* Er₂CoGa₃(0001) slab (P6₃/mmc): r²SCAN surface energy 1.49 J/m²
* Ni₄Sb₃Te₅ (R3): r2SCAN+rVV10 (remark: with most of the surface rearranged) elongation of the equilibrium shape 1, flatness of the equilibrium shape 1.06, share of the equilibrium shape on its main form of face 45 %, mean surface energy of the equilibrium shape 0.667 J/m², formation energy of a 5 nm particle -0.096 eV per atom, sphericity of the equilibrium shape 0.94